Q: What does r2SCAN on HSE06 geometries give for a pair made of a substitutional lanthanum impurity at the hafnium site and a substitutional nitrogen impurity at the oxygen site in HZO (HfZrO₄) (space group Pc, no. 7) (polar orthorhombic phase, Hf and Zr in alternate (001) planes, charge +1, spin 1/2, on the O site with 2 Hf and 2 Zr at a mean 2.19 Å, about C1 symmetry, nucleus: O with 2 Hf at 2.03 to 2.21 Å and 1 Zr at 2.13 Å, 2.64 Å from the atom with the most spin) (remark: this charge is never the stable one; in a test radical the isotropic part was over 25% off the all-electron value)?
A: The ¹⁷O isotropic hyperfine coupling constant is -8.07 MHz and the anisotropic ¹⁷O hyperfine coupling constant b (A∥ = a + 2b) is -5.42 MHz.

Q: What does DD-PBE0 on HSE06 geometries give for a substitutional gold impurity at the gallium site in beta-gallium oxide (charge +1, spin 1/2, on the Ga site with 6 O at a mean 2.00 Å, about C1 symmetry, nucleus: O with 3 Ga at 1.92 to 2.15 Å and 1 Au at 2.03 Å, 2.03 Å from the atom with the most spin)?
A: The ¹⁷O isotropic hyperfine coupling constant is -13.0 MHz, the anisotropic ¹⁷O hyperfine coupling constant b (A∥ = a + 2b) is -5.55 MHz, the ¹⁷O NQCC is -5.87 MHz and the Voronoi atomic spin population ρ is 0.028 electrons.

Q: What does hybrid DFT (HSE06) give for a substitutional selenium impurity at the oxygen site in monoclinic zirconia (charge -1, spin 1/2, on the O site with 3 Zr at a mean 2.09 Å, about C1 symmetry, nucleus: O with 4 Zr at 2.14 to 2.28 Å, 2.14 Å from the atom with the most spin)?
A: The ¹⁷O isotropic hyperfine coupling constant is 1.79 MHz, the anisotropic ¹⁷O hyperfine coupling constant b (A∥ = a + 2b) is -6.10 MHz, the ¹⁷O NQCC is -0.42 MHz, the EFG asymmetry parameter η is 0.05, the Voronoi atomic spin population ρ is 0.067 electrons and the spin-up minus spin-down p occupation in the atom's PAW sphere is 0.013 electrons.

Task: estimate the r2SCAN on HSE06 geometries result for N on O's site next to interstitial Cu in monoclinic HfO2 (space group P21/c) (charge -1, spin 1/2, on the O site with 4 Hf at a mean 2.20 Å, about C1 symmetry, nucleus: O with 4 Hf at 2.11 to 2.29 Å, 2.87 Å from the atom with the most spin) (remark: this charge is never the stable one; in a test radical the isotropic part was over 25% off the all-electron value).
Answer: ¹⁷O isotropic hyperfine coupling constant -20.1 MHz and anisotropic ¹⁷O hyperfine coupling constant b (A∥ = a + 2b) -7.79 MHz

Q: What does hybrid DFT (HSE06) give for a substitutional hafnium impurity at the yttrium site in cubic yttrium oxide (charge 0, spin 1/2, on the Y site with 6 O at a mean 2.28 Å, about C1 symmetry, nucleus: O with 1 Hf at 2.06 Å and 3 Y at 2.30 to 2.37 Å, 2.37 Å from the atom with the most spin)?
A: The ¹⁷O isotropic hyperfine coupling constant is -16.9 MHz, the anisotropic ¹⁷O hyperfine coupling constant b (A∥ = a + 2b) is -2.72 MHz, the ¹⁷O NQCC is -0.94 MHz, the EFG asymmetry parameter η is 0.50, the Voronoi atomic spin population ρ is 0.060 electrons and the s contribution to the site's PAW-sphere spin magnetisation is 0.002 electrons.

Q: What does hybrid DFT (HSE06) give for a pair made of a substitutional carbon impurity at the oxygen site and a substitutional zinc impurity at the aluminum site in α-alumina (charge +2, spin 1/2, about C1 symmetry, nucleus: O with 4 Al at 1.83 to 1.98 Å, 2.53 Å from the atom with the most spin)?
A: The ¹⁷O isotropic hyperfine coupling constant is -13.9 MHz, the anisotropic ¹⁷O hyperfine coupling constant b (A∥ = a + 2b) is -6.35 MHz, the ¹⁷O NQCC is 2.79 MHz, the EFG asymmetry parameter η is 0.20, the Voronoi atomic spin population ρ is 0.035 electrons and the s contribution to the site's PAW-sphere spin magnetisation is 0.002 electrons.

Q: What does hybrid DFT (HSE06) give for Hf on Si's site next to Hf on Si's site in α-quartz SiO2 (space group P3221) (charge -1, spin 1/2, about C1 symmetry, nucleus: O with 1 Si at 1.59 Å and 1 Hf at 1.95 Å, 1.95 Å from the atom with the most spin)?
A: The ¹⁷O isotropic hyperfine coupling constant is -17.8 MHz, the anisotropic ¹⁷O hyperfine coupling constant b (A∥ = a + 2b) is -1.85 MHz, the ¹⁷O NQCC is -2.74 MHz, the EFG asymmetry parameter η is 0.22, the Voronoi atomic spin population ρ is 0.018 electrons and the s contribution to the site's PAW-sphere spin magnetisation is 0.002 electrons.

Task: estimate the r2SCAN on HSE06 geometries result for a pair made of a substitutional fluorine impurity at the oxygen site and a substitutional phosphorus impurity at the silicon site in zircon (ZrSiO₄) (charge +1, spin 1/2, about Cs symmetry, nucleus: O with 1 Si at 1.64 Å and 2 Zr at 2.15 to 2.29 Å, 2.79 Å from the atom with the most spin, mean of 2 alike) (remark: this charge is never the stable one; in a test radical the isotropic part was over 25% off the all-electron value).
Answer: ¹⁷O isotropic hyperfine coupling constant -24.1 MHz and anisotropic ¹⁷O hyperfine coupling constant b (A∥ = a + 2b) -8.21 MHz

Task: estimate the PBEsol on HSE06 geometries result for a pair made of a silicon-on-hafnium antisite defect and hydrogen in an interstitial position in zircon-type hafnium silicate (charge +2, spin 1/2, about C1 symmetry, nucleus: O with 1 Si at 1.61 Å and 2 Hf at 2.11 to 2.26 Å, 2.61 Å from the atom with the most spin).
Answer: ¹⁷O isotropic hyperfine coupling constant -1.72 MHz, anisotropic ¹⁷O hyperfine coupling constant b (A∥ = a + 2b) -11.6 MHz, ¹⁷O NQCC -1.63 MHz and Voronoi atomic spin population ρ 0.071 electrons

Task: estimate the hybrid DFT (HSE06) result for Au on Mg's site in MgO (space group Fm-3m) (charge +2, spin 1/2, about D4h symmetry, nucleus: O with 1 Au at 2.02 Å and 5 Mg at 2.15 to 2.26 Å, 2.02 Å from the atom with the most spin, mean of 4 alike).
Answer: ¹⁷O isotropic hyperfine coupling constant -8.06 MHz, anisotropic ¹⁷O hyperfine coupling constant b (A∥ = a + 2b) -5.29 MHz, ¹⁷O NQCC -8.76 MHz, EFG asymmetry parameter η 0.01, Voronoi atomic spin population ρ 0.025 electrons and s contribution to the site's PAW-sphere spin magnetisation 0.001 electrons